According to EV93, NaTbSe2 (R-3m) (+1.5% biaxial strain in the (11-20) plane) has a maximum local spin moment of 5.741 Bohr magnetons. According to GGA-PBE, ScV2BSi (Cmcm, No. 63) has a maximum local spin moment of 0.000 Bohr magnetons. At the r2SCAN meta-GGA level, BaFeSbO6 (P312) (on the lattice of BaRuSbO6) shows a maximum local spin moment of 2.626 Bohr magnetons and a median energy of optical excitations of 3.744 eV. At the PBEsol+SOC level, CaFeSb2O6 (R3, No. 146) (in the CaFeBi2O6 lattice) shows a maximum local spin moment of 3.598 Bohr magnetons and a largest absolute orbital contribution to an atom's magnetic moment of 0.020 Bohr magnetons. According to PBEsol+SOC, Cs2LiFeCl6 (Fm-3m) (remark: not the ground state) has a maximum local spin moment of 3.854 Bohr magnetons and a largest absolute orbital contribution to an atom's magnetic moment of 0.036 Bohr magnetons. According to GGA-PBEsol, NpCu4Al8 (I4/mmm, No. 139) has a maximum local spin moment of 3.629 Bohr magnetons. According to GGA-PBEsol, URuGa5 (P4/mmm) (remark: not the ground state; doubtful) has a maximum local spin moment of 1.311 Bohr magnetons. According to DFT-LDA, Sn2MnSe3S3 (Cm, No. 8) (biaxial ε∥ = +1%, (001) plane) has a maximum local spin moment of 2.990 Bohr magnetons.